First-principles data

Calculations on orthorhombic CrIr5 [Amm2, #38] with r2SCAN yield a near-Fermi-level density of states (DOS, window half-width ≈ 0.2 eV) of 0.859 states/eV per atom, a G_Hill of 170.4 GPa, a Young's modulus (Voigt–Reuss–Hill average) of 442.2 GPa, a Poisson's ratio from the Hill-averaged bulk and shear moduli of 0.298, a longitudinal wave velocity of the polycrystalline aggregate of 5.390 km/s and a vt (polycrystal) of 2.893 km/s.
Calculations on Sb substituting for N (site 1 of 2) in monoclinic Al6N2P3As [Cm, #8] (site fraction 1/6) with HISS yield a computed largest eigenvalue gap in the neighborhood of the Fermi level of 1.375 eV and a computed highest occupied to lowest unoccupied eigenvalue gap of 1.375 eV.
With HSE06, we obtain for As substituting for Te (next to 5 Pb and 1 Sn) in monoclinic Pb3Sn2HgTe6 [Pm, #6] (site fraction 1/12) (remark: doubtful: it includes the strain energy of another functional's geometry) a ΔE_sub of 1.12 eV.
Calculations on Cs2NaUCl6 [Fm-3m] with PBEsol+SOC yield a net spin moment of 0.26 Bohr magnetons per atom.